DFT results

Compound  System  Functional  Remark  Interatomic distance between bonded F and Mo atoms [Å]  Shortest F–Hf bond length to the surface [Å]  Longest adsorbate–surface F–Hf bond [Å]  Vertical distance above the highest heavy atom of the adsorbate-free surface [Å]
bare monoclinic HfO2(001)  F atom (bonded to Mo, and to 2 Hf of the surface) of intact adsorbed MoF6, coverage 0.95 per nm²  r2SCAN+rVV10  the surface is metastable, as it has a lower form; partly dissociated, with a bond stretched by over 18%; at best metastable, as a reacted form is lower; a bond of the surface opens  2.21  2.23  2.49  0.5